Simulation summary

r2SCAN with HSE06 band edges gives a N$_{Zn}$ center in N3 V1 Zn2 in No. 36 (atomic chemical potentials pinned by the products of host decomposition) a defect formation energy at the valence band maximum (q = +3) of 2.47 eV, a defect formation energy at the valence band maximum (q = +2) of 3.25 eV, a defect formation energy at the valence band maximum (q = +1) of 4.14 eV and a defect formation energy at the valence band maximum (q = 0) of 5.64 eV. r2SCAN predicts that the (110) surface of BaLa2PdO5 in P4/mbm (ending in half a plane of Ba2O2 over La) has a perpendicular relaxation of the outermost barium atoms away from the slab's central plane of -0.20 Å and a perpendicular relaxation of the outermost oxygen atoms away from the slab's central plane of 0.02 Å. r2SCAN predicts that a (112) slab of scheelite calcium tungstate (outermost layer O, subsurface O, from the bulk band edges) has an ionization energy of 7.91 eV. r2SCAN predicts that the (11-22) surface of SrGeTeO6 in P312 (ending in O over 2 O) has a surface formation energy of 1.04 J/m2. r2SCAN with HSE06 band edges predicts that As1 Ru1 Ta1 in No. 216 has a p-type Fermi-level pinning energy relative to the valence band maximum of -0.06 eV and an E$_C$ − E$_F$ at the n-type dopability limit of -0.13 eV. r2SCAN gives a (0001) slab of Bi1 Ca1 O6 Ru1 in No. 163 (outermost layer a half layer of Ca, subsurface 3 O) a magnetization integrated within the sphere around each topmost Ru atom of 1.30 μ_B. r2SCAN+rVV10 with HSE06 band edges predicts that La on Ba's site in BaGaAlTe4 in P4/nbm has a trap level E$_t$ − E$_v$ (+/0) of 1.63 eV and a donor ionization energy (+/0) of 0.04 eV. HSE06 predicts that interstitial Al (Al$_{i}$) diffusion in fluorite-type calcium fluoride (+1 charge state) has an E$_m$ (3D) of 1.04 eV.